Computed values

With PBEsol on HSE06 geometries, we obtain for Zr-site Sn (Sn_Zr) in monoclinic zirconia in P21/c, monoclinic (charge -1, spin 1/2, about C1 symmetry, nucleus: O with 3 Zr at 2.11 to 2.23 Å and 1 Sn at 2.37 Å, 2.37 Å from the atom with the most spin) (remark: this charge is never the stable one) a ¹⁷O Fermi contact term of -44.3 MHz, a uniaxial hyperfine constant b of the oxygen-17 nucleus (A∥ = a + 2b) of -4.52 MHz, a ¹⁷O quadrupole coupling constant of -1.73 MHz and a spin density integrated over the atom's Voronoi cell of 0.047 electrons.
Calculations on Mg migration by the vacancy mechanism in Nb4N3 in I4/mmm (on Nb's site, paired with a vacancy of Nb) with RPBE on r²SCAN geometries (remark: the same calculation in r2SCAN missed its lab check) yield a diffusion activation energy at constant vacancy concentration of 3.28 eV.
With LAK on r²SCAN geometries, we obtain for an O atom (bonded to 1 In and 3 Zn at 1.95 to 2.28 Å) in amorphous In-Zn oxide (In:Zn = 1:2) (defect-free, quenched sample 3) (remark: such values missed their lab check; a learned potential made the glass) a C_Q (e²qQ/h) of ¹⁷O of 3.37 MHz.
With r²SCAN, we obtain for heavily Sc-doped ZnO (P6₃mc) at a doping level of 5.9×10²⁰ cm⁻³ (1.39% of Zn replaced) (periodically doped with neutral impurities, r2SCAN cell parameters from before doping) (remark: the same calculation in HSE06 missed its lab check) a change in the electron optical mass on including SOC (rigid bands of the undoped host filled with as many electrons) of 0.0 %.
Calculations on a polar o-phase (Pca21) Hf0.5Zr0.5O2 (100) film with 6 layers of metal ions and vacuum on both sides (polar axis along c, alternating Hf and Zr planes, 2 HF adsorbed per 26 Å² surface cell on each side) with r²SCAN on r²SCAN+rVV10 geometries (remark: not checked against measurements; the bare film is only metastable) yield an adsorption energy per HF relative to the bare film (negative if favorable) of -2.012 eV.
With transition-state theory with Eckart tunneling on r²SCAN-D4//ωB97X-D3(BJ), we obtain for the gas-phase abstraction Ti(N(CH3)2)2Cl2 + SiH3 → Ti(N(CH3)2)2Cl + SiH3Cl (remark: not checked against measurements; overstated, as the saddle lies below the reactants) a log₁₀[k_∞(100 °C)/(cm³ molec⁻¹ s⁻¹)] of -16.1, a log₁₀[k_∞(200 °C)/(cm³ molec⁻¹ s⁻¹)] of -15.8, a log₁₀[k_∞(300 °C)/(cm³ molec⁻¹ s⁻¹)] of -15.5 and a log₁₀[k_∞(400 °C)/(cm³ molec⁻¹ s⁻¹)] of -15.3.
Calculations on an extra Si atom in amorphous Ta39Al14N47 (relaxed from the largest voids, mean over sites) with RPBE on r²SCAN geometries (remark: not checked against measurements; a learned potential made the glass) yield a solution energy with respect to elemental bulk Si of 1.61 eV.
With r²SCAN+rVV10, we obtain for the band of the symmetric Ge-B stretch of BH2 bonded to two Ge (one mode per cell) at the reacting site after the step B2H6(g) → BH3* + BH3(g) (at two bonded surface atoms (bare Ge and bare Ge)) on otherwise H-covered Ge(110) (1.4 nm² cell) (remark: the product may have lower forms) a harmonic frequency of 428 cm^-1 and an ω_harm (D in place of H) of 408 cm^-1.
With r²SCAN+rVV10, we obtain for an N atom (in C2H6N; bonded to 2 C, and to Si of the surface) of reacted Ti(NMe2)4 (split into C6H18FN3Ti (with F from the slab, with no bond to the surface) and C2H6N (on Si)) on Si(100)-(2×1):F with F–Si–Si–F dimers (adsorbate coverage of 0.85 per nm²) (remark: other products may be lower) a N-C bond distance of 1.46 Å, a length of the N-Si bond to the substrate of 1.72 Å and a height above the topmost non-hydrogen atom of the adsorbate-free surface of 0.0 Å.
With HSE06, we obtain for Al-site Ir (Ir_Al) in cubic ordered In0.25Al0.75As in P-43m, cubic (atomically ordered alloy) a ZPL energy for hole capture by the -1 charge state of 1.42 eV, a Franck–Condon shift for hole capture at charge -1 of 0.17 eV, a mean phonon energy ħω for hole capture at q = -1 of 27 meV, a HR factor S, lower limit (h⁺ capture, charge state -1) of 6.4, a classical barrier for nonradiative hole capture in charge state -1 of 2.25 eV and an E_em (radiative h⁺ capture, initial charge -1) of 1.25 eV.
Calculations on the Ta–Sn complex (Ta_Hf–Sn_Hf) in baddeleyite-type hafnium oxide (spin-polarized, total moment 1 μB at charge state 0 and 0 μB at charge state -1) with HISS (remark: one charge is never the lowest (negative U); the host also self-traps holes; such values missed their lab check) yield a luminescence band width at 0 K for capture of a hole by the defect with charge -1 of 0.61 eV.
Calculations on a Zn atom (bonded to 4 O; 3.95 Å from the defect) at interstitial H (charge -1; as H on metal; nearest metals Ga at 1.6 Å, Zn at 1.8 Å, Ga at 2.9 Å, Ga at 3.2 Å and Zn at 3.2 Å) in amorphous Ga-Zn-O with Ga:Zn = 2:1 with r²SCAN (remark: such values missed their lab check; a learned potential made the glass; usually not the lowest form at this charge) yield a ⁶⁷Zn NQCC (C_Q) of -24.9 MHz and an EFG asymmetry parameter η of 0.16.
Calculations on cyclo[CH2CH2CH2CHCH]* ⟶ cyclo[CH2CH2CHCHCH]* + H* on Ni2Al3(10-11) with Al termination with harmonic transition-state theory on RPBE//rev-vdW-DF2 yield a log10 of the rate constant of the forward reaction in s⁻¹ at 200 °C of 2.8, a log10 of the rate constant of the forward reaction in s⁻¹ at 300 °C of 4.6, a log10 of the rate constant of the forward reaction in s⁻¹ at 400 °C of 5.9, a log10 of the reverse rate coefficient in s⁻¹ per surface site at 300 °C, for unit coverages of the reacting species of 4.7 and a log10 of the probability of reaction per surface impingement from the gas at 300 °C of -6.5.
With ωB97M-V//r²SCAN+rVV10, we obtain for the reaction In(CH3COO)2* + F* → In vacancy + InF(CH3COO)2(g) at a top In atom (originally bonded to 3 O and 3 F) on F-terminated bixbyite In2O3(111) (3.4 F nm⁻²) (1.78 nm² surface cell) (remark: not checked against measurements; a state may be metastable) an energy change on desorption of the etch product of 5.97 eV.
With RPBE on r²SCAN geometries, we obtain for an added B atom in a-W4N (atom relaxed after insertion at the largest voids, unweighted mean over sites) (remark: not checked against measurements; a learned potential made the glass) a solution energy with respect to elemental bulk B of -0.03 eV.
With HSE06, we obtain for Ir on Si's site in beta-Si3N4 in P63/m (charge -2, spin 1/2, about C1 symmetry, nucleus: Si with 4 N at 1.64 to 1.76 Å, 3.14 Å from the atom with the most spin) (remark: the ground state is unsure) a spin density integrated over the atom's Voronoi cell of 0.007 electrons, a PAW-sphere s spin population of the atom of -0.001 electrons, a net p-electron spin within the atom's projector augmented-wave sphere of 0.001 electrons and a d-projected spin magnetization within the atom's PAW sphere of 0.004 electrons.